Simulation summary

Task: estimate the HSE06 fit to orders, Monte Carlo result for Co2Mn3O8 (space group Pmn21) (transition: Curie).
Answer: HSE06 Curie temperature by total-energy mapping 134 K

Task: estimate the HSE06 fit to orders, Monte Carlo result for orthorhombic lithium chromate(V) (Li3CrO4) (space group Pmn21, No. 31) (transition: Curie).
Answer: HSE06 Curie temperature by total-energy mapping 2 K

Q: What does HSE06 fit to orders, Monte Carlo give for BaNi2F6 (space group P-31m)?
A: The HSE06 Curie temperature by total-energy mapping is 1 K.